Simulation summary

Crystal & System & Method & Remark & Result \\
\hline
perovskite SrZrO3 with 1 Sc for Zr and 1 Ta for Zr in 8 formula units & lowest arrangement found, stress-free, space group P-1, pseudocubic axes a ≤ b ≤ c, single domain at 0 K and fixed strain & r2SCAN+rVV10 with PBEsol's Born charges and ε∞ & not checked against measurements & large-signal permittivity along c over ±1 MV/cm 35.6; change in c-axis polarization from 0 to 1 MV/cm 3.06 μC/cm2; energy storage density at 1 MV/cm along c 1.52 J/cm³ \\
rock-salt MgO with 1 Sc for Mg and 1 Li for Mg in 16 formula units & lowest arrangement found, stress-free, space group I4/mmm, pseudocubic axes a ≤ b ≤ c, single domain at 0 K and fixed strain & DFT-LDA & not checked against measurements; r2SCAN+rVV10 misses the rise in permittivity seen in real (Be,Mg)O films & large-signal permittivity along c over ±1 MV/cm 10.8; change in c-axis polarization from 0 to 1 MV/cm 0.87 μC/cm2; energy storage density at 1 MV/cm along c 0.43 J/cm³ \\
perovskite cell of 8 SrTiO3 units with co-substitution of 1 Sr by Na and 1 Ti by Nb & one quasi-random cell, stress-free, space group Cm, pseudocubic axes a ≤ b ≤ c, single domain at 0 K and fixed strain & r2SCAN+rVV10 with PBEsol's Born charges and ε∞ & this method missed its lab check; seems to include a switch that may be irreversible; the cell is polar, so this may be a frozen ferroelectric's response; omits the quantum motion that keeps real SrTiO3 non-polar & large-signal permittivity along c over ±1 MV/cm 228; polarization change ΔP from 0 to 1 MV/cm along the stiffer of the ±c directions 8.83 μC/cm2; stored energy density U for a 1 MV/cm field in the less polarizable sense of the c axis 3.80 J/cm³ \\
rutile-structured TiO2 with 1 scandium substituted for titanium and 1 interstitially incorporated lithium per 16 formula units & lowest-energy arrangement identified, unstressed, P1, a ≤ b in the ideal rutile setting, single-domain constant-strain response at 0 K & DFT-LDA & the same calculation in r2SCAN+rVV10 missed its lab check; the rutile cell can't hold a distortion that may lower it; undoped rutile TiO2 comes out much too soft & large-signal permittivity along c over ±1 MV/cm 181; polarization change ΔP from 0 to 1 MV/cm along the stiffer of the ±c directions 15.10 μC/cm2; stored energy density U for a 1 MV/cm field in the less polarizable sense of the c axis 7.23 J/cm³; field-induced polarization at 1 MV/cm along c (softer field polarity) 16.71 μC/cm2; volumetric energy density stored on charging to 1 MV/cm along c with the softer bias polarity 8.25 J/cm³ \\
anatase-phase TiO2/SnO2 superlattice with (100) interfaces & 2 and 2 cation planes in turn, stress-free, space group Pmna, the ideal anatase cell's axes, single domain at 0 K and fixed strain & r2SCAN+rVV10 with PBEsol's Born charges and ε∞ & this method missed its lab check & dielectric constant κ normal to the layers, averaged over the field range ±1 MV/cm 17.7; polarization change ΔP_⊥ under 1 MV/cm applied normal to the layers 1.48 μC/cm2; out-of-plane ESD at 1 MV/cm 0.74 J/cm³ \\
perovskite SrTiO3 with 2 Na for Sr and 2 Ta for Ti in 8 formula units & one quasi-random cell, stress-free, space group Cm, pseudocubic axes a ≤ b ≤ c, single domain at 0 K and fixed strain & GGA-PBEsol & the same calculation in r2SCAN+rVV10 missed its lab check; seems to include a switch that may be irreversible; the cell is polar, so this may be a frozen ferroelectric's response; omits the quantum motion that keeps real SrTiO3 non-polar & large-signal permittivity along c over ±1 MV/cm 200; polarization change ΔP from 0 to 1 MV/cm along the stiffer of the ±c directions 7.88 μC/cm2; stored energy density U for a 1 MV/cm field in the less polarizable sense of the c axis 3.60 J/cm³; field-induced polarization at 1 MV/cm along c (softer field polarity) 27.36 μC/cm2; volumetric energy density stored on charging to 1 MV/cm along c with the softer bias polarity 12.72 J/cm³ \\
perovskite SrHfO3:C (1 C_Hf per 8 f.u.) & zero-stress geometry, space group P1, pseudocubic a ≤ b ≤ c, one domain, T = 0 K, clamped lattice & GGA-PBEsol & not checked against measurements & large-signal permittivity along c over ±1 MV/cm 26.4; polarization change ΔP from 0 to 1 MV/cm along the stiffer of the ±c directions 2.20 μC/cm2; stored energy density U for a 1 MV/cm field in the less polarizable sense of the c axis 1.09 J/cm³; field-induced polarization at 1 MV/cm along c (softer field polarity) 2.29 μC/cm2; volumetric energy density stored on charging to 1 MV/cm along c with the softer bias polarity 1.15 J/cm³ \\
perovskite CaTiO3 with 1 Na for Ca and 1 F for O in 8 formula units & lowest arrangement found, stress-free, space group Pm, pseudocubic axes a ≤ b ≤ c, single domain at 0 K and fixed strain & r2SCAN+rVV10 with PBEsol's Born charges and ε∞ & this method missed its lab check; the perovskite cell's tilts and polarity may come from its cation order; the cell is polar, so this may be a frozen ferroelectric's response; r2SCAN+rVV10 overestimates undoped CaTiO3's permittivity & b-axis relative permittivity between −1 and +1 MV/cm 129; b-axis polarization induced by an electric field of 1 MV/cm 11.31 μC/cm2; stored energy density at 1 MV/cm along the b axis 4.58 J/cm³ \\